Computed values

## monoclinic ZrO2 (P21/c), Nb on Zr's site next to interstitial F, charge 0, atom: Nb with 7 O at 1.92 to 2.30 Å, part of the defect
r2SCAN ΔSCF results
remark: such values missed their lab check, which had only other elements
Nb 3d core-level shift with respect to Nb_Zr in the +1 charge state: -0.29 eV
initial-state contribution to the Nb 3d core-level shift relative to substitutional Nb on the Zr site in charge state +1: -0.31 eV
final-state contribution to the Nb 3d core-level shift relative to Nb on the Zr site in charge state +1: 0.02 eV